DFT results

C2H2 adsorbed on Al/Co-terminated CoAl(110)
functional: detailed balance with unit sticking on r²SCAN+rVV10//rev-vdW-DF2
remark: the same calculation in rev-vdW-DF2 missed its lab check on binding energies; the slab's lower magnetic state isn't used
log10 of the desorption rate constant in s⁻¹ (200 °C): -19.4
log10 of the desorption rate constant in s⁻¹ (300 °C): -13.1
log10 of the desorption rate constant in s⁻¹ (400 °C): -8.6

adsorbed BH$_{3}$ on W(110)
functional: detailed balance with unit sticking on RPBE//rev-vdW-DF2
remark: the same calculation in rev-vdW-DF2 missed its lab check on binding energies
log10 of the desorption rate constant in s⁻¹ (200 °C): -10.9
log10 of the desorption rate constant in s⁻¹ (300 °C): -6.1
log10 of the desorption rate constant in s⁻¹ (400 °C): -2.7

SiH3N(C(CH3)(NCH(CH3)2))(CH(CH3)2) adsorbed on Ni-terminated δ-Ni2Si(100) (axes b < a < c)
functional: detailed balance with unit sticking on optB88-vdW//rev-vdW-DF2
remark: the same calculation in rev-vdW-DF2 missed its lab check on binding energies
log10 of the desorption rate constant in s⁻¹ (200 °C): -9.0
log10 of the desorption rate constant in s⁻¹ (300 °C): -4.0
log10 of the desorption rate constant in s⁻¹ (400 °C): -0.4

cyclo-CH$_{2}$CH$_{2}$CH$_{2}$CHCH adsorption structure on Ni(111)
functional: detailed balance with unit sticking on r²SCAN+rVV10//rev-vdW-DF2
remark: the same calculation in rev-vdW-DF2 missed its lab check on binding energies
log10 of the desorption rate constant in s⁻¹ (200 °C): 3.2
log10 of the desorption rate constant in s⁻¹ (300 °C): 5.7
log10 of the desorption rate constant in s⁻¹ (400 °C): 7.4

adsorbed SiH$_{2}$(CH$_{3}$)$_{2}$ on Co(0001)
functional: detailed balance with unit sticking on optB88-vdW//rev-vdW-DF2
remark: the same calculation in rev-vdW-DF2 missed its lab check on binding energies; some starts fell apart, so it may be short-lived
log10 of the desorption rate constant in s⁻¹ (200 °C): 11.3
log10 of the desorption rate constant in s⁻¹ (300 °C): 11.8
log10 of the desorption rate constant in s⁻¹ (400 °C): 12.2

SiH3F adsorbed on Si-terminated tetragonal WSi2(112)
functional: detailed balance with unit sticking on optB88-vdW//rev-vdW-DF2
remark: the same calculation in rev-vdW-DF2 missed its lab check on binding energies
log10 of the desorption rate constant in s⁻¹ (200 °C): 11.8
log10 of the desorption rate constant in s⁻¹ (300 °C): 12.2
log10 of the desorption rate constant in s⁻¹ (400 °C): 12.5

AlF3 adsorbed on Al-terminated Al3Ti(110)
functional: detailed balance with unit sticking on rev-vdW-DF2
remark: this method missed its lab check on binding energies
log10 of the desorption rate constant in s⁻¹ (200 °C): -5.5
log10 of the desorption rate constant in s⁻¹ (300 °C): -1.7
log10 of the desorption rate constant in s⁻¹ (400 °C): 1.0

C$_{6}$H$_{6}$* on Si-terminated t-MoSi$_{2}$(112)
functional: detailed balance with unit sticking on r²SCAN+rVV10//rev-vdW-DF2
remark: the same calculation in rev-vdW-DF2 missed its lab check on binding energies
log10 of the desorption rate constant in s⁻¹ (200 °C): 7.6
log10 of the desorption rate constant in s⁻¹ (300 °C): 9.2
log10 of the desorption rate constant in s⁻¹ (400 °C): 10.3

adsorbed AlI(N(CH$_{3}$)$_{2}$)2 on the aluminum-terminated (110) surface of Al$_{3}$Ta
functional: detailed balance with unit sticking on rev-vdW-DF2
remark: this method missed its lab check on binding energies
log10 of the desorption rate constant in s⁻¹ (200 °C): -13.2
log10 of the desorption rate constant in s⁻¹ (300 °C): -7.4
log10 of the desorption rate constant in s⁻¹ (400 °C): -3.4

Ru(acac)2(CO)2 adsorbed on Al-terminated RuAl(100), acac: acetylacetonate
functional: detailed balance with unit sticking on rev-vdW-DF2
remark: this method missed its lab check on binding energies
log10 of the desorption rate constant in s⁻¹ (200 °C): -21.2
log10 of the desorption rate constant in s⁻¹ (300 °C): -13.6
log10 of the desorption rate constant in s⁻¹ (400 °C): -8.3

molecularly adsorbed cyclohexa-1,3-diene on molybdenum (111), chd: 1,3-cyclohexadiene
functional: detailed balance with unit sticking on optB88-vdW//rev-vdW-DF2
remark: the same calculation in rev-vdW-DF2 missed its lab check on binding energies
log10 of the desorption rate constant in s⁻¹ (200 °C): -7.5
log10 of the desorption rate constant in s⁻¹ (300 °C): -3.0
log10 of the desorption rate constant in s⁻¹ (400 °C): 0.1

C2H6 adsorbed on Si-terminated HfSi(210) (axes b < c < a)
functional: detailed balance with unit sticking on rev-vdW-DF2
remark: this method missed its lab check on binding energies
log10 of the desorption rate constant in s⁻¹ (200 °C): 10.9
log10 of the desorption rate constant in s⁻¹ (300 °C): 11.5
log10 of the desorption rate constant in s⁻¹ (400 °C): 11.9

cyclo[CH(SiH3)CHCHCHCH] adsorbed on Si/Ti-terminated C54-TiSi2(131) (axes a < b < c)
functional: detailed balance with unit sticking on rev-vdW-DF2
remark: this method missed its lab check on binding energies
log10 of the desorption rate constant in s⁻¹ (200 °C): -6.0
log10 of the desorption rate constant in s⁻¹ (300 °C): -1.6
log10 of the desorption rate constant in s⁻¹ (400 °C): 1.5

adsorbed CH$_{3}$F on Ir(111)
functional: detailed balance with unit sticking on r²SCAN+rVV10//rev-vdW-DF2
remark: the same calculation in rev-vdW-DF2 missed its lab check on binding energies
log10 of the desorption rate constant in s⁻¹ (200 °C): 11.0
log10 of the desorption rate constant in s⁻¹ (300 °C): 11.5
log10 of the desorption rate constant in s⁻¹ (400 °C): 11.8

Hhfac adsorbed on Al-terminated θ-CuAl2(001), Hhfac: hexafluoroacetylacetone (enol)
functional: detailed balance with unit sticking on r²SCAN+rVV10//rev-vdW-DF2
remark: the same calculation in rev-vdW-DF2 missed its lab check on binding energies
log10 of the desorption rate constant in s⁻¹ (200 °C): -15.2
log10 of the desorption rate constant in s⁻¹ (300 °C): -9.2
log10 of the desorption rate constant in s⁻¹ (400 °C): -5.0

adsorbed CH$_{3}$OH on Ru(10$\bar{1}$5)
functional: detailed balance with unit sticking on optB88-vdW//rev-vdW-DF2
remark: the same calculation in rev-vdW-DF2 missed its lab check on binding energies
log10 of the desorption rate constant in s⁻¹ (200 °C): 5.7
log10 of the desorption rate constant in s⁻¹ (300 °C): 7.4
log10 of the desorption rate constant in s⁻¹ (400 °C): 8.6

RhCl(PF3)2/RhAl(110) with mixed Al/Rh termination
functional: detailed balance with unit sticking on rev-vdW-DF2
remark: this method missed its lab check on binding energies; some starts fell apart, so it may be short-lived
log10 of the desorption rate constant in s⁻¹ (200 °C): -14.4
log10 of the desorption rate constant in s⁻¹ (300 °C): -8.8
log10 of the desorption rate constant in s⁻¹ (400 °C): -5.0

adsorbed N(CH$_{3}$)$_{3}$ on Pt(111)
functional: detailed balance with unit sticking on rev-vdW-DF2
remark: this method missed its lab check on binding energies
log10 of the desorption rate constant in s⁻¹ (200 °C): 2.9
log10 of the desorption rate constant in s⁻¹ (300 °C): 5.3
log10 of the desorption rate constant in s⁻¹ (400 °C): 7.0

CH$_{3}$I adspecies on the Si termination of Mo$_{3}$Si(110)
functional: detailed balance with unit sticking on r²SCAN+rVV10//rev-vdW-DF2
remark: the same calculation in rev-vdW-DF2 missed its lab check on binding energies
log10 of the desorption rate constant in s⁻¹ (200 °C): 7.3
log10 of the desorption rate constant in s⁻¹ (300 °C): 8.7
log10 of the desorption rate constant in s⁻¹ (400 °C): 9.6

CH3Cl adsorbed on Si-terminated NiSi2(111)
functional: detailed balance with unit sticking on optB88-vdW//rev-vdW-DF2
remark: the same calculation in rev-vdW-DF2 missed its lab check on binding energies
log10 of the desorption rate constant in s⁻¹ (200 °C): 11.5
log10 of the desorption rate constant in s⁻¹ (300 °C): 11.9
log10 of the desorption rate constant in s⁻¹ (400 °C): 12.1

Al(C$_{2}$H$_{5}$)F$_{2}$/NiAl(110) with mixed Al/Ni termination
functional: detailed balance with unit sticking on rev-vdW-DF2
remark: this method missed its lab check on binding energies
log10 of the desorption rate constant in s⁻¹ (200 °C): -0.8
log10 of the desorption rate constant in s⁻¹ (300 °C): 2.5
log10 of the desorption rate constant in s⁻¹ (400 °C): 4.7

cyclo[CH$_{2}$CH$_{2}$CH$_{2}$CH$_{2}$CH$_{2}$](ads) on TiN(100), N/Ti-terminated
functional: detailed balance with unit sticking on r²SCAN+rVV10//rev-vdW-DF2
remark: the same calculation in rev-vdW-DF2 missed its lab check on binding energies
log10 of the desorption rate constant in s⁻¹ (200 °C): 10.5
log10 of the desorption rate constant in s⁻¹ (300 °C): 11.4
log10 of the desorption rate constant in s⁻¹ (400 °C): 12.0

CH$_{2}$CHCHCCCH$_{2}$/IrAl(110) with mixed Al/Ir termination
functional: detailed balance with unit sticking on r²SCAN+rVV10//rev-vdW-DF2
remark: the same calculation in rev-vdW-DF2 missed its lab check on binding energies
log10 of the desorption rate constant in s⁻¹ (200 °C): -21.8
log10 of the desorption rate constant in s⁻¹ (300 °C): -14.4
log10 of the desorption rate constant in s⁻¹ (400 °C): -9.3

AlCp adsorbed on Al/Sc-terminated Al3Sc(111)
functional: detailed balance with unit sticking on optB88-vdW//rev-vdW-DF2
remark: the same calculation in rev-vdW-DF2 missed its lab check on binding energies
log10 of the desorption rate constant in s⁻¹ (200 °C): -1.0
log10 of the desorption rate constant in s⁻¹ (300 °C): 1.9
log10 of the desorption rate constant in s⁻¹ (400 °C): 3.9

SiH$_{3}$Cl/CoSi$_{2}$(110) with mixed Co/Si termination
functional: detailed balance with unit sticking on rev-vdW-DF2
remark: this method missed its lab check on binding energies; some starts fell apart, so it may be short-lived
log10 of the desorption rate constant in s⁻¹ (200 °C): 11.3
log10 of the desorption rate constant in s⁻¹ (300 °C): 11.9
log10 of the desorption rate constant in s⁻¹ (400 °C): 12.3

PH$_{3}$/NiSi(111) with mixed Ni/Si termination
functional: detailed balance with unit sticking on r²SCAN+rVV10//rev-vdW-DF2
remark: the same calculation in rev-vdW-DF2 missed its lab check on binding energies
log10 of the desorption rate constant in s⁻¹ (200 °C): 6.7
log10 of the desorption rate constant in s⁻¹ (300 °C): 8.2
log10 of the desorption rate constant in s⁻¹ (400 °C): 9.3

adsorbed HCOOH on Rh(111)
functional: detailed balance with unit sticking on rev-vdW-DF2
remark: this method missed its lab check on binding energies; some starts fell apart, so it may be short-lived
log10 of the desorption rate constant in s⁻¹ (200 °C): 9.0
log10 of the desorption rate constant in s⁻¹ (300 °C): 10.2
log10 of the desorption rate constant in s⁻¹ (400 °C): 11.1

PF3 adsorbed on Co/Si-terminated CoSi(100)
functional: detailed balance with unit sticking on RPBE//rev-vdW-DF2
remark: the same calculation in rev-vdW-DF2 missed its lab check on binding energies
log10 of the desorption rate constant in s⁻¹ (200 °C): 3.8
log10 of the desorption rate constant in s⁻¹ (300 °C): 6.0
log10 of the desorption rate constant in s⁻¹ (400 °C): 7.5

HiPr-amd adsorbed on Cu(111), HiPr-amd: N,N'-diisopropylacetamidine
functional: detailed balance with unit sticking on rev-vdW-DF2
remark: this method missed its lab check on binding energies
log10 of the desorption rate constant in s⁻¹ (200 °C): 7.7
log10 of the desorption rate constant in s⁻¹ (300 °C): 9.5
log10 of the desorption rate constant in s⁻¹ (400 °C): 10.8

HCHO adsorbed on Si-terminated PtSi(011) (axes b < a < c)
functional: detailed balance with unit sticking on r²SCAN+rVV10//rev-vdW-DF2
remark: the same calculation in rev-vdW-DF2 missed its lab check on binding energies
log10 of the desorption rate constant in s⁻¹ (200 °C): -6.7
log10 of the desorption rate constant in s⁻¹ (300 °C): -2.5
log10 of the desorption rate constant in s⁻¹ (400 °C): 0.4